{"compound": "D019 MoCo3", "space_group": "P63/mmc", "system": "+0.5% biaxial strain in the (0001) plane", "method": "DFT (PBEsol)", "average DOS within approximately ±0.2 eV of the Fermi level [states/eV per atom]": 0.828, "spin polarization near EF [%]": -0.94, "largest atomic spin magnetic moment [μ_B]": 0.315, "strain energy [meV per atom]": 0.986, "mean in-plane stress σ∥ (positive = tensile) [GPa]": 2.921}
{"compound": "Zn4Ag3CuLi", "space_group": "Imm2", "system": "biaxially strained by +0.5% in the (010) plane", "method": "HISS", "average DOS within approximately ±0.2 eV of the Fermi level [states/eV per atom]": 0.217, "strain energy [meV per atom]": 0.363, "mean in-plane stress σ∥ (positive = tensile) [GPa]": 0.841}
{"compound": "LaAu5", "space_group": "P6/mmm", "method": "DFT (PBEsol)", "average DOS within approximately ±0.2 eV of the Fermi level [states/eV per atom]": 0.484, "GH [GPa]": 35.11, "E_Hill [GPa]": 96.75, "elastic stiffness constant C11 [GPa]": 190.7, "elastic stiffness constant C12 [GPa]": 105.1, "elastic stiffness constant C13 [GPa]": 99.38}
{"compound": "WZrS3Se", "space_group": "Pm", "system": "+3% uniaxial deformation along [001]", "method": "r2SCAN+rVV10", "average DOS within approximately ±0.2 eV of the Fermi level [states/eV per atom]": 0.588, "strain energy [meV per atom]": 8.112, "uniaxial stress (tension positive) [GPa]": 4.122}
{"compound": "ZnHgCu3", "space_group": "C2/c", "method": "r2SCAN meta-GGA", "average DOS within approximately ±0.2 eV of the Fermi level [states/eV per atom]": 0.257}
{"compound": "Sn4AuPd", "space_group": "P4/mmm", "method": "DFT (PBEsol)", "average DOS within approximately ±0.2 eV of the Fermi level [states/eV per atom]": 0.402}
{"compound": "SiS", "space_group": "Cmc21", "method": "PBEsol+D3(BJ)", "average DOS within approximately ±0.2 eV of the Fermi level [states/eV per atom]": 0.032}
{"compound": "ScFe2Ga4", "space_group": "I4/mmm", "method": "MS1", "average DOS within approximately ±0.2 eV of the Fermi level [states/eV per atom]": 0.373, "spin polarization near EF [%]": -6.54, "largest atomic spin magnetic moment [μ_B]": 1.921}
{"compound": "PdNiPt2Zr4", "space_group": "Pm", "system": "biaxially strained by +0.8% in the (001) plane", "method": "HSE06 hybrid DFT", "average DOS within approximately ±0.2 eV of the Fermi level [states/eV per atom]": 0.495, "strain energy [meV per atom]": 1.115, "mean in-plane stress σ∥ (positive = tensile) [GPa]": 1.243}
{"compound": "Ni4PdTi", "space_group": "F-43m", "method": "WC", "average DOS within approximately ±0.2 eV of the Fermi level [states/eV per atom]": 1.077}
{"compound": "SrPd2Si2", "space_group": "P4/nmm", "system": "+2.25% shear strain between [001] and [110]", "method": "HSE06 hybrid DFT", "average DOS within approximately ±0.2 eV of the Fermi level [states/eV per atom]": 0.365}
{"compound": "Ga4Mo3Mn", "space_group": "P4/mmm", "method": "DFT (PBEsol)", "remark": "not the ground state", "average DOS within approximately ±0.2 eV of the Fermi level [states/eV per atom]": 0.836, "spin polarization near EF [%]": -3.66, "GH [GPa]": 48.17, "E_Hill [GPa]": 131.0, "elastic stiffness constant C11 [GPa]": 163.2, "elastic stiffness constant C12 [GPa]": 143.7}
{"compound": "InAu", "space_group": "P2_1/m", "method": "DFT-LDA", "average DOS within approximately ±0.2 eV of the Fermi level [states/eV per atom]": 0.320}
{"compound": "InAu3Ni", "space_group": "I4mm", "method": "vdW-DF3-opt1", "average DOS within approximately ±0.2 eV of the Fermi level [states/eV per atom]": 0.546}
{"compound": "Co3Si", "space_group": "P6_3/mmc", "method": "HSE06 hybrid DFT", "average DOS within approximately ±0.2 eV of the Fermi level [states/eV per atom]": 0.478}
{"compound": "Fe2AgGa3", "space_group": "P4/mmm", "system": "on the lattice of Fe2AgAl3", "method": "optPBE-vdW", "average DOS within approximately ±0.2 eV of the Fermi level [states/eV per atom]": 0.832, "spin polarization near EF [%]": -53.90, "largest atomic spin magnetic moment [μ_B]": 0.404}